formula & case & method & remark & result \\
\hline
SiMe3(OMe) adsorbed on amorphous SiO2 with 4.1 Si-CH3 per nm² & coverage 0.69 per nm², intact & CCSD(T)-corrected RPA+rSE//r2SCAN+rVV10 & not checked against measurements; the cluster correction is less sure than usual; one small patch, and a learned potential made the glass & E_ads (negative for stable adsorption) -0.51 eV \\
BCl3/α-Al2O3(0001) adsorption system, bare surface & molecular adsorption, coverage 0.73 nm⁻² & r2SCAN+rVV10 & not checked against measurements; at best metastable, as a reacted form is lower in r2SCAN+rVV10; a bond of the surface opens & E_ads (negative for stable adsorption) -2.08 eV \\
RuO4 adsorbate on hydroxylated monoclinic HfO2(-111) with surface densities of 2.3 nm⁻² terminal OH, 2.3 nm⁻² bridging OH and 2.3 nm⁻² H2O & molecular adsorption, coverage 0.76 nm⁻² & ωB97M-V//r2SCAN+rVV10 & not checked against measurements; a bond of the surface opens & E_ads (negative for stable adsorption) -0.59 eV \\
CH3CH2OH(ad) on a Ru(0001) slab preloaded with 1.9 C5H4Et groups per nm² & periodic surface cell of 1.59 square nanometres & RPBE//rev-vdW-DF2 & the same calculation in rev-vdW-DF2 missed its lab check on clean surfaces & adsorption energy (negative values indicate binding) 0.59 eV \\